DFT results

crystal	space group	case	method	remark	result
gas-phase ion-pair formation e⁻ + Ge(NHMe)(NEtMe) → Ge(NHMe)⁻ + NEtMe⁺ (rearranged) + e⁻	-	-	B2GP-PLYP-D3(BJ)//ωB97X-D3(BJ)	not checked against measurements; a ground state's spin is unsure	0 K thermochemical threshold energy 8.09 eV
wurtzite ZnO with Sr on 25% of the cation sites	-	stress-free, one quasi-random Zn36Sr12O48 cell, single domain	PBEsol	the same calculation in r2SCAN+rVV10 missed its lab check; uncertain, as one strain is very soft	piezoelectric charge coefficient (d33) 25.5 pm/V; piezoelectric charge coefficient (d31) -12.7 pm/V; piezoelectric charge coefficient (d15) -20.8 pm/V
2-electron reduction of [AuCl(OH)(H2O)2]⁺ to [AuCl(OH)]⁻ and 2 H2O in aqueous solution	-	-	ωB97M-V/C-PCM//B3LYP-D4 with no outer waters and a literature proton hydration energy	the same calculation in ωB97M-V/SMD missed its lab check	standard-state reduction potential referenced to SHE 1.68 V
4H-SiC	P63mc	O on C's site next to interstitial O, 4H polytype, charge +1, spin 1/2, on the hexagonal site of C, about Cs symmetry, nucleus: Si with 4 C at 1.87 to 1.89 Å, 2.98 Å from the atom with the most spin	DD-PBE0 on HSE06 geometries	this charge is never the stable one	integrated spin magnetization in the atom's Voronoi volume 0.030 electrons
antipolar orthorhombic (Pbca) ZrO2 doped with 6.25 cat.% Y, charge-compensated by oxygen vacancies on 1.56% of the O sites	-	in-plane lattice fixed to the polar phase's (001) plane at -3% biaxial strain, most stable orientation of this phase, one Zr30Y2O63 special quasirandom structure	r2SCAN+rVV10	-	average Bader charge of Y 2.23 e; average Bader charge of Zr 2.68 e; average Bader charge of O -1.35 e
amorphous phase of InGaZnO4 (270 K/ps quench)	-	H atom (of a hydroxyl; nearest O at 0.977 and 1.98 Å; its O has Zn at 2.00 Å (which has 4 O), In at 2.16 Å (5 O), In at 2.60 Å (6 O)) at interstitial H (charge +1; as a hydroxyl; nearest metals Zn at 2.3 Å, In at 2.5 Å, Zn at 2.8 Å, In at 2.9 Å and Zn at 3.1 Å)	r²SCAN	such values missed their lab check, which had only other elements; a learned potential made the glass	NQCC C_Q for ²H 0.262 MHz; η (EFG) 0.06
amorphous SiO2 with 4.1×10¹⁴ OH/cm²	-	reaction O-H* + Ru(EtCp)2 → O-Ru(EtCp)* + EtCpH (Ru(EtCp)2 = bis(ethylcyclopentadienyl)ruthenium) at a full inhibitor layer of hexamethyldisilazane (bound by SiMe3(NHSiMe3) + H* → SiC3H9* + SiC3H11N; 2.8 per nm²), less one molecule per cell,, surface cell area 1.45 nm², p = 10 Pa	transition-state theory on HSE06-D3(BJ)//r2SCAN+rVV10	not checked against measurements; one patch of a glass that a learned potential made; the slab has a lower form; with estimated vibrations	activation energy for reaction out of the adsorbed state from the Arrhenius equation at 250 °C 2.57 eV; log10 of the rate constant from the adsorbed state in s⁻¹ at 250 °C -13.7; log10 of the rate constant of the reverse reaction in s⁻¹ at 250 °C 6.0; −k_B d ln k_des/d(1/T) of the gaseous product at 250 °C 0.92 eV; log10(k_des/s⁻¹) of the gaseous product at 250 °C 8.9; lg of the reactive collision probability at the surface at 250 °C -25.1
RuO* on B-precovered Ru(0001), 23.6 B nm⁻²	-	supercell area of 1.02 nm²	rev-vdW-DF2	the surface itself rearranges; the layer has a lower arrangement that the search missed; the search may have missed a lower arrangement of the layer	Bader charge on the adsorbate (net) -1.23 e; adsorption-induced work function shift Δφ -0.09 eV; highest harmonic vibrational frequency of the adsorbate 981 cm^-1